## C-type Y₂O₃, (111) face, terminated by 3 O over 3 O and 3 O
r²SCAN results
surface energy γ: 1.1 J/m2
experiment: Y2O3 (cubic, Ia-3): mean surface energy = 1.66 J/m² (surface enthalpy)

## Sr₂CdZnO₂Se₂ [#156], neutral Sr-site vacancy (VSr), 1b site (1/3, 2/3, 0.48), Sr-rich conditions
r²SCAN results
E_f: 8.0 eV

## Ti₂Ta₂C₃ [#12], (201) face, terminated by Ti over C
r²SCAN results
displacement of surface titanium atoms away from the middle of the slab: -0.11 Å

## SrPd2P4 [Fddd], neutral P vacancy, P-rich
r²SCAN results
formation energy before geometry optimization: 1.96 eV
change in total magnetization: 0.0 μB

## TaTe3 [Cmcm], (041) surface, ending in Te over Te, Ta and Te
r2SCAN+rVV10 results
surface energy γ: 0.3 J/m2

## γ-Sr₂GeSe₄, Al-for-Ge substitution (AlGe)
r2SCAN+rVV10 with HSE06 band edges results
FWHM at 300 K of the luminescence from electron capture by a centre of charge 0: 0.47 eV

## YSbS₃ [#11], S on the Sb site (SSb), in the growth regime where the defect forms most readily
r2SCAN+rVV10 with HSE06 band edges results
E_form at the VBM (q = +1): 1.00 eV
E_form at the VBM (q = 0): 1.68 eV
E_form at the VBM (q = -1): 1.76 eV

## MgPtNbO₆ [#102], (110) face, terminated by 3 O over Mg₂Pt₂Nb₂O₆
r²SCAN results
surface energy γ: 0.9 J/m2

## gamma-Li₃PS₄, (100) face, terminated by Li over S, from the bulk band edges
HSE results
electron affinity: 2.1 eV

## ZnPdF₆ [#148], Pd-site vacancy (VPd)
r2SCAN with HSE06 band edges results
remark: further charges may be stable
E_ZPL (hole capture, initial charge -1): 1.94 eV
Franck-Condon shift d_FC for capture of a hole by a center of charge -1: 0.61 eV
average phonon energy ⟨ħω⟩ for hole trapping at a defect of charge -1: 11 meV
lower bound to the Huang-Rhys S factor for hole capture at a centre in charge state -1: 53.5
classical hole capture barrier (q = -1): 0.73 eV
PL band maximum ħω_max for radiative capture of a VBM hole in charge state -1: 1.33 eV

## HfNiPtCu [I-4m2], (001) surface, ending in NiPt over HfCu
r²SCAN results
electron work function: 4.6 eV

## Sc₂RuSi₂ [#12], (010) face, terminated by Sc₂RuSi₂ over Sc₂RuSi₂
r²SCAN results
electron work function: 4.1 eV